Within HSE06 (relaxed in HSE06), interstitial H in amorphous In-Mg oxide (In:Mg = 5:1) (remark: a learned potential made the glass; the activation energy is too high, to judge by measurements on In-Ga-Zn oxides) is found to have a standard deviation over samples of the long-range migration barrier from the deepest site (charge +1) of 0.22 eV.